Calculated properties

formula, system, functional, quadrupole coupling eQVzz/h of ¹¹⁵In [MHz], net spin on the atom (in its Voronoi cell) [electrons]
cubic indium(III) oxide, "rhodium atom occupying an indium lattice site, charge +2, spin 1, on the In site with 6 O at a mean 2.18 Å, about Ci symmetry, nucleus: In with 6 O at 2.10 to 2.45 Å, 3.39 Å from the atom with the most spin, mean of 2 alike", DD-PBE0 on HSE06 geometries, 248, 0.006